[r²SCAN] Sc₂NiIn₂Sn₄(100) slab (space group Cmmm), 8.5 Å film: workfunction = 4.26 eV
[evGW0@r2SCAN] In₂TeSe (space group P3̄m1), atomically thin sheet, 2 layers: calculated Eg^dir = 2.162 eV
[r²SCAN] FePtNi₂ (space group I4/mmm), neutral Pt antisite on the Ni site (site 2 of 2), 48-atom cell: average outward relaxation of the first-neighbor shell around the defect = 0.049 Å, greatest distance moved by any host atom = 0.073 Å
[HSE] Sc8As3SeS4 (space group R-3m): DOS within ~0.4 eV of EF = 0.331 states/eV per atom
[HSE12s] Au3Cu (space group I4/mmm), (100) surface, 7.9 Å film: DOS within ~0.2 eV of EF = 0.261 states/eV per atom
[vdW-DF3-opt1] InBi (space group P4/nmm), (101) surface, 3.5 Å film (remark: doubtful): DOS within ~0.2 eV of EF = 0.455 states/eV per atom
[BEEF-vdW] AuGa, film with its surfaces parallel to the (101̄0) planes, about 10 Å thick: workfunction = 4.40 eV
[PBEsol+DMFT] copper iron tin sulfide (space group P4̄2m): maximum dynamically screened moment of a d shell in the paramagnetic state = 3.205 μ_B, max. instantaneous d moment = 3.288 μ_B